DFT results

Crystal  Symmetry  Case  Method  Remark  Result
Ti$_{6}$N$_{5}$  #12  (110) surface plane, film 12.8 angstroms in thickness  PET-MAD-S 1.6 (machine-learned potential)  -  γ$_{surf}$ 2.83 J/m2
CsK2InCl6  R3  Se substituting for Cl (site 1 of 2), 1 in 18  DFT-HSE06  -  a-axis length 7.801 Å; c-axis length 20.46 Å; average distance from the dopant site to its nearest neighbor 2.639 Å; change in cell volume per atom 1.314 %
M-type GdTaO$_{4}$  #15  lanthanum atom occupying a gadolinium lattice site ($\mathrm{La_{Gd}}$), 1 out of 4  PBEsol+SOC  doubtful  net magnetic moment of the simulation cell (spin only) 20.86 μ_B; maximum local spin moment 6.744 μ_B; largest magnitude of the atomic orbital moment μ$_{L}$ 0.015 μ_B
Hf$_{4}$SnSe$_{9}$Te  #8  -  r2SCAN+D3(BJ)  -  a-axis length 23.33 Å; cell length b 3.787 Å; c-axis length 9.168 Å
IrPTe  #61  (001) surface plane, film 6.1 angstroms in thickness  TASK  -  calculated bandgap energy 1.31 eV
PdTe  #160  -  DFT-r2SCAN  -  density of states within about 0.4 eV of the Fermi energy 0.451 states/eV per atom
AgZnGa  P3m1  (11-20) surface, 4.4 Å film  DFT-r2SCAN  -  γ$_{surf}$ 0.81 J/m2
Al$_{4}$AsSb$_{3}$  #156  neutral aluminum on the arsenic site ($\mathrm{Al_{As}}$), calculated in a cell of 72 atoms  DFT (LDA)  doubtful: the moment doesn't fit the electron count, so bands are partly filled on this k-mesh  net magnetic moment of the simulation cell (spin only) 0.964 μ_B; maximum local spin moment 0.056 μ_B
Ga7P6As  R3m  -  DFT-HSE06  -  calculated maximum gap around the Fermi energy 2.015 eV; calculated energy of the lowest unoccupied state relative to the highest occupied state 2.015 eV
CsCl-type RuSi  #221  -  r2SCAN+SOC  -  density of states within about 0.4 eV of the Fermi energy 0.137 states/eV per atom
Cu$_{8}$O$_{7}$  #119  neutral oxygen-site vacancy ($\mathrm{V_{O}}$) (site 5 of 5), calculated in a cell of 30 atoms  DFT-r2SCAN  -  density of states within about 0.4 eV of the Fermi energy 0.272 states/eV per atom; spin polarization ratio near the Fermi energy -21.71 %; net magnetic moment of the simulation cell (spin only) 9.918 μ_B; maximum local spin moment 0.659 μ_B
LaSeF  #194  (11$\bar{2}$0) surface plane, film 6.3 angstroms in thickness  DFT-HSE06  -  EA 2.33 eV
ZrV$_{2}$B$_{2}$  #139  (100) surface plane, film 5.1 angstroms in thickness  PBEsol+SOC  -  electron work function 4.07 eV
wolframite-type NiMoO$_{4}$  -  tellurium atom occupying a molybdenum lattice site ($\mathrm{Te_{Mo}}$), 1 out of 4  PBEsol+DMFT  not the ground state  maximum long-time d-shell magnetic moment in the paramagnetic phase 1.831 μ_B; max. d-shell μ$_{inst}$ 1.882 μ_B
SrNiIn4  Cmcm  (110) surface, 12.9 Å film  DFT-r2SCAN  -  density of states within about 0.2 eV of the Fermi energy 0.421 states/eV per atom
Ru$_{4}$Ir$_{4}$Co  #139  (110) surface plane, film 11.3 angstroms in thickness  vdW-DF-cx  doubtful: it includes the strain energy of another functional's geometry  γ$_{surf}$ 3.94 J/m2
Ti$_{2}$VSi$_{3}$  #38  neutral silicon-site vacancy ($\mathrm{v_{Si}}$) (site 2 of 3), 36-atom host supercell, chemical potentials taken from the elemental phases  BEEF-vdW  doubtful: it includes the strain energy of another functional's geometry  energy of formation 1.95 eV
SrLaCoH$_{6}$  #216  neutral cobalt-site vacancy ($\mathrm{V_{Co}}$), 36-atom host supercell, chemical potentials taken from the elemental phases  DFT-HSE06  doubtful: it includes the strain energy of another functional's geometry  energy of formation 1.99 eV
Ta$_{6}$Nb$_{2}$CN$_{3}$  #10  neutral tantalum-site vacancy ($\mathrm{V_{Ta}}$) (site 3 of 3), calculated in a cell of 24 atoms  optB88-vdW  -  density of states within about 0.4 eV of the Fermi energy 0.437 states/eV per atom
Sn3F8  P21/c  As substituting for Sn (6-fold site), 1 in 12  r2SCAN+rVV10  -  net magnetic moment of the simulation cell (spin only) 1 μ_B
CdSbAsO$_{5}$  #2  -  DFT-r2SCAN  -  reciprocal of the direction-averaged inverse hole effective mass 1.537 m_e; median energy of optical excitations 7.835 eV
Mg$_{3}$ZnAl  #12  -  DFT-PBEsol  -  ΔH$_{f}$ 0.02 eV atom⁻¹
Y$_{3}$Sc$_{2}$InN$_{6}$  #164  neutral yttrium on the scandium site ($\mathrm{Y_{Sc}}$), 36-atom host supercell, chemical potentials taken from the elemental phases  SOGGA  doubtful: it includes the strain energy of another functional's geometry  energy of formation 0.10 eV
V$_{6}$Fe$_{7}$  #166  (10$\bar{1}$1) surface plane, film 11.8 angstroms in thickness  DFT-r2SCAN  doubtful  average nearest-neighbor distance 2.416 Å; distance between the top and bottom atomic planes of the slab 11.56 Å; minimum nearest-neighbour distance 2.315 Å